Computed values

Crystal	Symmetry	System	Theory	Remark	Formation energy [eV per atom]
Mo3TaS8	No. 187	-	PBE+D3(BJ)	-	-1.05
Sr2BiNbSe6	No. 123	-	DFT-PBEsol	doubtful: it includes the strain energy of another functional's geometry	-0.84
NaMgAs	P4/nmm	-	PET-OMat-S (machine-learned potential)	-	-0.63
GeZr2NbO8	No. 115	-	MACE-MPA-0 (machine-learned potential)	-	-2.74
ordered Ta0.75Nb0.25Co2	No. 160	ferromagnetic order	LAK	doubtful: it includes the strain energy of another functional's geometry	0.04
MgAl	No. 221	-	DFT-PBE	-	0.06
WMoTe4	Cc	-	rev-vdW-DF2	-	-0.15
Ge2Ga2Se5	No. 164	-	rev-vdW-DF2	-	-0.34
Cr3GaO	No. 221	-	DFT-PBEsol	-	-0.46
CdCo4O5	Cm	-	DFT-PBE	doubtful: it includes the strain energy of another functional's geometry	-0.71
B2NP	R3m	-	SevenNet-0 (machine-learned potential)	-	-0.33
KCdMn2F7	No. 74	-	PBE+U	-	-2.85